Simulation summary

1. adsorbate-free Ir(111), surface Ir atom (bonded to 9 Ir, and to O of the adsorbate; 0.1 Å above the adsorbate-free surface's top heavy atom; one of 2 alike) beside intact adsorbed O2, at a coverage of 0.98/nm²: r²SCAN on r²SCAN+rVV10 geometries Bader charge on Ir in the ground state 0.24 e, Bader charge of Ir with the core hole (hole charge included) 0.07 e